Simulation summary

formula, space group, theory, volume [Å³/atom]
triclinic CuAgBi, "P1, no. 1", r²SCAN+rVV10, 21.6
orthorhombic CuGaP, "Imm2, no. 44", r²SCAN+rVV10, 17.0
triclinic InGa₃S₆, "P1, no. 1", r²SCAN+rVV10, 22.3
tetragonal ScNb₂Pd, "P4/mmm, no. 123", DFT-r2SCAN, 18.1
K5Hg3Sn2Bi, Cmc21, r²SCAN+rVV10, 35.8
monoclinic ZnPdScF₇, "P2₁/c, no. 14", DFT-r2SCAN, 11.8
Fe8O9(OH)6, C2, r²SCAN+U+rVV10, 9.0
tetragonal Mn₄RuIr₂Ga, "I4̄m2, no. 119", DFT-r2SCAN, 13.8
monoclinic Cd₃Se₂S, "Cc, no. 9", HSE06+D3, 26.6
GeIrO4, P21/c, DFT-r2SCAN, 10.0
tetragonal TiSbTe₄, "P4/mcc, no. 124", r²SCAN+rVV10, 28.5
orthorhombic SrLa₂NiTe₅, "Pmmm, no. 47", DFT-r2SCAN, 42.3
Bi2NiS5, P21, r²SCAN+rVV10, 22.9
triclinic BaCrMoTe₄, "P1, no. 1", DFT-r2SCAN, 31.8
monoclinic Zn₂GaSbN₄, "P2₁/c, no. 14", r²SCAN+rVV10, 12.8
triclinic Ru₃P₄, "P1̄, no. 2", r²SCAN+rVV10, 13.9
orthorhombic Y₂BeSi₂, "Amm2, no. 38", DFT-r2SCAN, 19.3
orthorhombic Rh₂PdAlSi₂, "P2₁2₁2₁, no. 19", DFT-r2SCAN, 13.4
triclinic CmPS₃, "P1̄, no. 2", r²SCAN+rVV10, 24.0
tetragonal Sr₃CoTaO₇, "I4mm, no. 107", r²SCAN+U, 13.6
tetragonal NiCuAu₂, "P4/mmm, no. 123", DFT-r2SCAN, 14.2
tetragonal SrNi₂N₂, "I4₁/amd, no. 141", DFT-r2SCAN, 15.2
Chevrel-phase NiMo₆Te₈, "P1̄, no. 2", DFT-r2SCAN, 24.2
tetragonal HfInGa₂, "P4̄m2, no. 115", DFT-r2SCAN, 19.3